Within MACE-MPA-0 (machine-learned potential), monoclinic Al2GeSiO7 (#8) is found to have a ΔHf of -2.71 eV/atom.
monoclinic TaSi5C5Sn (#8) was studied in MACE-MPA-0 (machine-learned potential), where its ΔHf equals 0.14 eV/atom.
orthorhombic Al4PAs2Sb (#25) was studied in PET-OMat-S (machine-learned potential), where its ΔHf equals -0.41 eV/atom.
cubic NaBaZrBiO6 (#216) was studied in optB88-vdW, where its ΔHf equals -2.42 eV/atom.